Computed values

According to RPBE, Ti(0001)-supported Ta4 cluster (lowest form found, unreacted with the surface) (remark: the same calculation in r2SCAN+rVV10 missed its lab check; the slab's magnetism may be an artefact) has a binding energy per atom against isolated adatoms (positive if bound) of 1.02 eV, an energy to detach one atom as an isolated adatom of 1.11 eV, an energy per atom relative to the bulk metal of 0.93 eV, a binding energy per atom against free atoms (positive if bound) of 6.54 eV and an energy to split into adsorbed clusters of 2 and 2 atoms of 2.21 eV.

According to HSE06 at r²SCAN's lattice, Sc on Al's site next to interstitial H in wurtzite AlN (P63mc) (charge +1, Cs symmetry, local vibrational mode: the 3rd highest of 3, a bend or wag of H across its bond to N) has a harmonic wavenumber of 991 cm-1.

At the ωB97M-V without VV10//ωB97X-D3(BJ) level, gaseous Zr(O)H2 (name: dihydridooxozirconium) (remark: not checked against measurements) shows a mean static electronic polarizability of 7.00 Å³.

At the r²SCAN+rVV10 level, Mn at the coherent interface of Cu(111) with two sheets of h-BN (substituting on the most compressed Cu site, one solute atom per 0.66 nm², matched at 1:1 surface cells, rotated by 0°, BN strained by 0.7% and 0.7%) (remark: not checked against measurements; an idealized interface, with no sites tried inside the BN) shows a segregation energy from a substitutional site in bulk Cu (negative if bound) of 0.00 eV.